Formula	Space group	System	Functional	Remark	Result
N2 O1 Si2	Cmc21	diffusion of interstitial arsenic, path: the lowest for long-range travel along one line, charge -1	r2SCAN	a rival form or path lies close; not checked against measurements	pressure derivative of the migration barrier, dE_m/dP 10.5 Å^3; strain derivative of the migration barrier for biaxial strain in the (001) plane (tensile positive) -157 meV/%; change in migration barrier per unit tensile strain, uniaxial stress along [100] -24 meV/%
rhombohedral GeTe	-	Ru_Ge	r²SCAN+rVV10 with HSE06 band edges	a further charge may be stable; this method missed its lab check	q_max (stable charge states) 0.00 e
monoclinic (P21/c) ZrO2 with Ti on 6.25% of the cation sites	-	clamped to the polar phase's (001) plane at -3% biaxial strain, in its own lowest orientation, one quasi-random Zr30Ti2O64 cell	HSE06 on r²SCAN+rVV10 geometries	not checked against measurements	computed bandgap energy (counting any defect levels) 4.8 eV
two-layer vdW heterostructure stacked AbA CbC with WSe2 beneath MoSSe (S-Mo-Se from the bottom)	-	site order bottom to top, uppercase = anion, coherently strained layers	optB86b-vdW	not checked against measurements; sensitive to the choice of valence shells	ΔE_tot w.r.t. AbA BaB stacking 17.31 meV per unit cell; vdW gap d_vdW (atomic plane to atomic plane) 3.157 Å
SiH adsorbed on Ru(0001) precovered with 11.8 O per nm²	-	1.02 nm² cell	rev-vdW-DF2	this method missed its lab check on clean surfaces	formation energy referenced to gas-phase SiH4 and H2 -0.65 eV; adsorption energy difference from the bare surface (positive if weaker) 0.99 eV
free pair of neutral titanium and gallium atoms	-	lowest-energy spin-unrestricted solution found	scalar-relativistic PBE0	unlike r2SCAN's	net number of unpaired electrons at 0.45 Å 1; net number of unpaired electrons at 1.1 Å 3
interstitial hydrogen in amorphous indium zinc oxide (In:Zn = 2:1)	-	averaged over samples, EF at the CBM, relative to ½H2	HISS	a learned potential made the glass; the activation energy is too high, to judge by measurements	ΔEf(min) + ΔEm(long-range) for charge state +1 0.15 eV
InEt3 adsorbed on bare amorphous InGaZnO4	-	coverage 0.86 per nm², reacted: split into InC4H10 (on O) and C2H5 (on In), 1 In-C bond opened	RPBE-D3//r²SCAN+rVV10	not checked against measurements; one small patch, and a learned potential made the glass; other products may be lower	reactive adsorption energy from the gas (negative if exothermic) -2.49 eV
O1 Zn1	-	Cu_Zn, charge 0, spin 1/2, about Cs symmetry, nucleus: O with 3 Zn at 1.96 to 1.98 Å and 1 Cu at 1.99 Å, 1.99 Å from the atom with the most spin, mean of 2 alike	HSE06	its structure isn't quite that of the measured centre	¹⁷O principal hyperfine coupling constant (smallest in magnitude) -1.91 MHz; ¹⁷O A-tensor eigenvalue of intermediate magnitude -2.71 MHz; principal component of A(¹⁷O) with the largest absolute value -19.1 MHz; core-polarization contribution to the ¹⁷O isotropic hyperfine coupling constant 4.04 MHz
biaxially strained (+3.0%) clean Si(001)-(2×1)	-	reaction Sb (second layer) + Si (top layer) → Sb (top layer) + Si (second layer) (direct exchange between the top two layers; the two bonded atoms swap places directly, with no adatom or vacancy to help), surface cell area 2.51 nm²	transition-state theory on HSE06-D3(BJ)//r²SCAN+rVV10	not checked against measurements; a bare dimer is flat rather than buckled in some state; its electronic state is in doubt; on this stretched face a flat dimer may be lower	log10 of the rate constant in s⁻¹ at 400 °C 5.9; log10 of the rate constant in s⁻¹ at 600 °C 7.5; log10 of the rate constant in s⁻¹ at 800 °C 8.6; log10 of the rate constant in s⁻¹ at 1000 °C 9.3
reaction RhCp(CO)2* + H* → Rh(CO)2* + CpH* on Rh(111) precovered with 12.7 H per nm²	-	1.57 nm² surface supercell	harmonic transition-state theory on optB88-vdW//rev-vdW-DF2	the same calculation in rev-vdW-DF2 missed its lab check on clean surfaces' barriers; the barrier may be too high, as the path starts above the reactants' lowest state; no saddle was found on the path; may be too fast, as any rise to the separated fragments isn't counted	log10 k_fwd (s⁻¹ per site, unit coverages) at 200 °C -10.1; log10 k_fwd (s⁻¹ per site, unit coverages) at 300 °C -5.6; log10 k_fwd (s⁻¹ per site, unit coverages) at 400 °C -2.4
the reaction Co(Cp)* + H* → Co* + CpH* on Co(0001)	-	-	optB88-vdW//rev-vdW-DF2	this method puts whole depositions too far uphill	reaction energy with each species adsorbed separately 0.79 eV
monoclinic HfO2(001) on amorphous SiO2	-	O atom (bonded to 1 Si at 1.66 Å and 1 Hf at 1.98 Å with an angle of 104°; 2.1 Å from the defect's centre; 0.7 Å into the amorphous SiO2 from the interface) at interstitial H (charge -1; 2.3 Å into the amorphous SiO2 from the interface) in a stack	HSE06	one small model of the interface; includes a wider rearrangement of the stack; atoms move off their sites	oxygen partial atomic charge (IAO scheme, ground state) -0.85 e
In-Ga-Zn oxide (amorphous, 1:2:1 metal atomic ratio)	-	O atom (neighbours Zn at 1.87 Å (which has 3 O), Ga at 1.88 Å (5 O), Zn at 2.09 Å (4 O), In at 2.36 Å (6 O); 2.41 Å from the defect) at an O vacancy (charge +2; the missing O was bonded to 1 Ga and 3 Zn; nearest metals Zn at 2.2 Å, Zn at 2.4 Å, Ga at 2.7 Å, Zn at 2.9 Å and In at 3.5 Å)	HSE06 on r²SCAN geometries	such values missed their lab check; a learned potential made the glass; the sign means little, as η is near 1	¹⁷O QCC (C_Q) -3.34 MHz; ηQ 0.80
CH3NH2* → CH2NH2* + H* on Al/Ir-terminated IrAl(110)	-	-	harmonic transition-state theory on RPBE//rev-vdW-DF2	-	200 °C forward rate constant, log10(k/s⁻¹) 3.0; 300 °C forward rate constant, log10(k/s⁻¹) 4.6; 400 °C forward rate constant, log10(k/s⁻¹) 5.8; log10 kb (s⁻¹ per site, unit coverages) at 300 °C 3.4; log10 of the fraction of gas-phase collisions with the surface that lead to reaction at 300 °C -8.6
Al2 Ti1	Cmmm	complex of one Al atom on an Ti site and one Ti vacancy, in the setting with a < b	r2SCAN	not checked against measurements; uses lower magnetic states in which it wasn't relaxed	migration volume along a 4.2 Å^3; ν0 (Vineyard), a-axis hop 50 THz; magnitude of the unstable-mode frequency at the saddle point along the a direction 3.6 THz